formula & case & theory & remark & quadrupole coupling C_Q of ¹⁷O [MHz] \\
\hline
a-InGaZnO$_4$ model prepared by cooling at 270 K/ps & O atom (bonded to 1 In and 2 Ga; 2.51 Å from the defect) at interstitial H (charge +1; as a hydroxyl; nearest metals Ga at 2.3 Å, In at 2.5 Å, Ga at 2.5 Å, Zn at 2.6 Å and Ga at 2.7 Å) & LAK on r2SCAN geometries & such values missed their lab check; a learned potential made the glass & 5.01 \\